formula, symmetry, theory, result
ZnIn4P4S, R3m, DFT-r2SCAN, magnetic moment per atom 0.00 μ_B/atom
Hf3Te4, P63/m, r²SCAN+rVV10, equilibrium crystal shape (ECS) elongation 1.16; equilibrium morphology flatness 1; area fraction of the dominant facet family in the Wulff shape 53 %; ⟨γ⟩_Wulff 0.761 J/m^2; E_f of a 5 nm nanoparticle -0.702 eV atom⁻¹; sphericity (Wulff construction) 0.95